With PET-MAD-S 1.6 (machine-learned potential), we obtain for a neutral Se vacancy (5-fold site) in Sc6ZrSe8 (I4/mmm) (30-atom cell, from the pure elements) a defect formation energy of 4.1 eV. Calculations on Mg6La2Si3 (P31m, No. 157) with HSE06 hybrid DFT yield a density of states within about 0.4 eV of the Fermi level of 0.150 states/eV per atom. Calculations on the (001) surface of CeTeCl (P4/nmm) (8.1 Å film) with DFT (PBEsol) yield a density of states within about 0.2 eV of the Fermi level of 2.599 states/eV per atom, a spin polarisation near the Fermi level of 99.76 % and a largest spin moment on one atom of 0.989 μB. Calculations on the (11-20) surface of Y2SSeH2 (P-3m1) (7.5 Å film) with HSE06 hybrid DFT yield an electron affinity of 2.8 eV. Calculations on a (001) slab of Ca3FeN3 (Cmcm, No. 63) (12.4 Å film) with HSE06 hybrid DFT yield a net moment of 0.4 μB/atom. With PET-OMAD-S (machine-learned potential), we obtain for Pt8Cu3AgGa4 (Immm) a transverse speed of sound in a polycrystal of 1.966 km/s and an elastic Debye temperature of 272.9 K. Calculations on Se substituting for Br in hexagonal LaBr3 (1 in 18) with HSE06 hybrid DFT (remark: doubtful: it includes the strain energy of another functional's geometry) yield a substitution energy of 2.2 eV. Calculations on Co2PtAl3 (P2/m) with DFT (PBEsol) yield a calculated band gap of 0.0 eV. With mBEEF, we obtain for Co substituting for Pd in PdCuGaO4 (Imma, No. 74) (1 in 4) a net spin moment of the cell of 1 μB and a largest spin moment on one atom of 0.337 μB. With HSE06 hybrid DFT, we obtain for Zn substituting for Al in Zr3Ta2AlC2 (P3m1) (1 in 4) a substitution energy of 0.8 eV. Calculations on a (10-10) slab of Ca3Pt2In3 (P-62m, No. 189) (6.4 Å film) with HSE06 hybrid DFT yield a calculated band gap of 0.0 eV. Calculations on HfSnGe2O8 (Pm, No. 6) with r2SCAN meta-GGA yield a calculated widest gap near the Fermi level of 2.299 eV and a calculated gap between filled and empty levels of 2.299 eV.